formula & space group & case & theory & remark & result \\
\hline
tetragonal Sn$_4$SbAs$_2$ & I$\bar{4}$2m, no. 121 & (101)-oriented surface, film thickness 5.2 Å & hybrid DFT (HSE06) & - & theoretical band gap 0.0 eV \\
rhombohedral intermetallic Nb$_3$Ru$_4$Ga & R$\bar{3}$m, no. 166 & - & DFT (LDA) & - & density of states within about 0.4 eV of the Fermi level 0.854 states/eV per atom \\
Ta12Sn3Au & Fm-3 & - & DFT (PBEsol) & - & longitudinal speed of sound in a polycrystal 4.105 km/s; transverse speed of sound in a polycrystal 1.780 km/s; elastic Debye temperature 228.4 K \\
Hf2CuGe & P21/m & - & r²SCAN+D3(BJ)-ATM & - & volume 17 Å³/atom \\
Fe8Co2Si & C2/m & (100) surface, 13.7 Å film & hybrid DFT (HSE06) & doubtful: it includes the strain energy of another functional's geometry & surface energy 2.4 J/m2 \\
Mg2PtPd3 & Cmmm & (100) surface, 6.0 Å film & DFT (r2SCAN) & - & density of states within about 0.2 eV of the Fermi level 0.619 states/eV per atom \\
orthorhombic ordered Ga$_{0.75}$Al$_{0.25}$P & I2$_1$2$_1$2$_1$, no. 24 & substitutional indium on the aluminum site (In$_{\mathrm{Al}}$), 1 out of 4 & DFT (PBEsol) & - & substitution energy 0.9 eV \\
rhombohedral NaSrPb$_3$B$_3$N$_6$ & R$\bar{3}$m, no. 166 & - & PET-OMAD-S (machine-learned potential) & - & bulk modulus 81 GPa \\
tetragonal niobium nickel phosphide (Nb$_4$NiP) & P4/mcc, no. 124 & (101)-oriented surface, film thickness 3.8 Å & DFT (PBEsol) & - & surface energy 2.4 J/m2 \\
Hf2Zr5TaN8 & P1 & - & hybrid DFT (HSE06) & - & density of states within about 0.4 eV of the Fermi level 0.211 states/eV per atom \\
tetragonal intermetallic Pd$_3$ZnIn$_2$ & P4/mmm, no. 123 & (101)-oriented surface, film thickness 12.0 Å & DFT (PBEsol) & - & density of states within about 0.2 eV of the Fermi level 0.385 states/eV per atom \\
tetragonal mercury aluminum sulfide (HgAl$_2$S$_4$) & I$\bar{4}$, no. 82 & neutral mercury-on-sulfur antisite (Hg$_{\mathrm{S}}$), 35 atoms/cell & r²SCAN+D4 & - & net spin moment of the cell 2 μB; largest spin moment on one atom 0.189 μB \\